Q: What does HSE06 ΔSCF on r2SCAN+rVV10 geometries give for a C atom (in CO; bonded to O, and to Ge of the surface) of reacted Mo(CO)6 (split into C5MoO5 (on Ge) and CO (on Ge)) on clean Ge(100)-p(2×2) with buckled dimers (adsorbed at a surface density of 0.78 × 10¹⁴ per cm²) (remark: its lab check passed, but had no case like this; other products may be lower; less sure, as electrons probably drifted into a level that the hole pulls down)?
A: The core-level C 1s binding energy (from the vacuum level of the adsorbate-free surface, calibrated to one measured line) is 292.02 eV.

Task: estimate the ωB97M-V/SMD//B3LYP-D4 result for the second transition state in the aqueous cleavage of the Si-Si bond of Si(SiH3)(CH3)(OH)-SiH3 (a cluster model of silicon with carbon) by HF2⁻ (3 further explicit waters, etchant at 1 mol/L, associative path; at this point: Si-Si breaks).
Answer: Si-Si Wiberg bond order (bond to the leaving group) 0.21, intrinsic atomic orbital charge on the central Si 1.38 e and intrinsic atomic orbital charge on the leaving Si -0.23 e

Q: What does LAK on r2SCAN geometries give for Ia-3 In₂O₃ with 9.5×10²⁰ Zr atoms/cm³ occupying 3.12% of the In positions (uncharged dopants in a regular array, each next to 6 oxygen atoms, r2SCAN lattice as before doping, point symmetry 2 at the dopant, SOC ignored) (remark: the same calculation in HSE06 missed its lab check; another form is close in energy, and other methods may prefer it)?
A: The calculated change in the band gap (undoped host with as many electrons in jellium) is -0.006 eV, the rise of the absorption edge (undoped host with as many electrons in jellium) is 1.180 eV, the optical effective mass (undoped host with as many electrons in jellium) is 0.392 m_e and the unscreened plasma energy (undoped host with as many electrons in jellium) is 1.83 eV.

Task: estimate the r2SCAN on r2SCAN+rVV10 geometries result for the reaction P-O + NH3 → P-NH2 + H-O of one molecule with one P-O bond in BPSG (Si₂₈B₆P₄O₇₅ model, Si:B:P = 14:3:2) (one typical scissile bond of 1.56 Å, first coordination shell of the attacked P: 4 O, of the leaving O: 1 P and 1 Si subtending 151°) (remark: barely checked against measurements; the glass is a bond-switching model; probably about 0.2 eV too low, to judge by coupled cluster on molecules; the highest of 2 saddles; the H passes by way of another atom; a higher saddle may lie on the way).
Answer: transition-state energy (relative to the free gas and the empty glass) 1.78 eV and activation barrier (from the molecule's lowest state beside the bond) 1.91 eV

Q: What does r2SCAN-D4//ωB97X-D3(BJ) give for Br⁺ fragment ion production via e⁻ + OsBr₄ → OsBr₃ + Br⁺ + 2e⁻ in the gas phase (remark: not checked against measurements; a ground state's spin is unsure)?
A: The thermochemical threshold energy at 0 K is 14.56 eV.

Q: What does HSE06-D3(BJ)//r2SCAN+rVV10 give for the etch step (*NH)(*O)2SiF + HF(g) + HF(g) → (*NH)(*O)SiF2 + *OH + HF(g) (HF breaking the Si-O back bond, with a second HF as the proton's relay; NH in place of one of the site's O neighbours) on hydroxylated α-cristobalite SiO₂(101) (4.9 OH/nm², single silanols) (1.63 nm² slab model) (remark: not checked against measurements)?
A: The co-adsorption energy of both molecules before reaction (negative if bound) is -1.20 eV, the reaction energy (from the separated reactants to the separated products) is 0.23 eV, the reaction energy (from the separated reactants to the separated products, at the best site found) is -0.28 eV and the reaction energy (from the separated reactants to the adsorbed products, before desorption) is -0.24 eV.

Task: estimate the rev-vdW-DF2 result for CHCO* dissociation to CHC* + O* at the (111) surface of nickel (remark: this method missed its lab check).
Answer: activation barrier from the adsorbed reactant 1.71 eV

Q: What does ωB97M-V//ωB97X-D3(BJ) give for gaseous CoCl(NH2)⁻ (anion of: amidochlorocobalt)?
A: The ground-state spin multiplicity is 3.

Q: What does PBE0-D3(BJ)//ωB97X-D3(BJ) give for the gas-phase ion-pair formation e⁻ + CaH2 → CaH⁺ + H⁻ + e⁻ (remark: not checked against measurements)?
A: The thermochemical threshold energy at 0 K is 7.46 eV.

Q: What does r2SCAN give for an O atom (bonded to 3 In and 1 Ga; 3.44 Å from the defect) at an O vacancy (charge +2; the missing O was bonded to 2 In and 2 Zn; nearest metals In at 2.2 Å, In at 2.3 Å, Zn at 2.4 Å, Zn at 2.8 Å and Zn at 3.0 Å) in amorphous In-Ga-Zn oxide (In:Ga:Zn = 3:1:1) (remark: not checked against measurements; a learned potential made the glass; without the cell's charged background, about 0.2 eV higher per unit of positive charge; with the core hole its sign may differ)?
A: The initial-state O 1s binding-energy shift (relative to its element's mean in the defect-free film) is -0.13 eV and the initial-state O 1s binding-energy shift (relative to the same atom without the defect) is 0.01 eV.

Q: What does rev-vdW-DF2 give for HI adsorbed on Si-terminated ZrSi2(021) (axes c < a < b)?
A: The shortest bond from adsorbate I to surface Zr is 3.07 Å and the I-H bond length within the adsorbate is 1.69 Å.

Task: estimate the optB88-vdW//r2SCAN+rVV10 result for (cyclopentadienyl)tris(dimethylamido)hafnium adsorbed on a full inhibitor layer of HCOOH (bound by HCOOH → CHO2* + ½ H2; 7.4 per nm²), less one molecule per cell, on clean W(110) (slab cell with a surface area of 1.48 nm²) (remark: not checked against measurements).
Answer: molecular adsorption energy (negative if bound) -1.18 eV